Computed values

We ran r2SCAN+rVV10 on a two-dimensional structure of GeBi2Se2Te2 (space group R3m) (thickness of 2 layers) (remark: doubtful) and found that its vacuum work function is 4.1 eV.

When the (100) surface of CoSb2O6 (space group P42/mnm) (4.7 Å film) is calculated with SevenNet-l3i5 (machine-learned potential), the surface energy γ is 1.0 J m-2.

When a neutral phosphorus-site vacancy (site 1 of 2) in Al3PAs2 (space group P3m1) (36-atom host supercell) is calculated with LDA (remark: doubtful), the total spin moment per cell is 0.249 Bohr magnetons and the largest local spin magnetic moment μ_spin is 0.015 Bohr magnetons.

When a gallium substitutional on tin (site 1 of 2) in Sn2Si3Ge5 (space group Cm) (site fraction 1/6) is calculated with rev-vdW-DF2 (remark: doubtful: it includes the strain energy of another functional's geometry), the substitutional energy is -0.3 eV.